Calculated properties

4H-SiC, scandium–carbon defect pair (ScSi–CSi), 4H phase, S = 1/2 center at the Si h site and Si k site, net charge 0 e, local symmetry close to Cs by r²SCAN on HSE06 geometries -> spin population summed over all C atoms 0.95 electrons, spin population summed over all Sc atoms 0.01 electrons, spin population summed over all Si atoms 0.04 electrons
diamond (C), magnesium–vacancy pair (VC–MgC), q = -1, S = 3/2, ~C_2h by DD-PBE0 on HSE06 geometries (remark: the ground state is unsure) -> spin population summed over all C atoms 2.89 electrons, spin population summed over all Mg atoms 0.12 electrons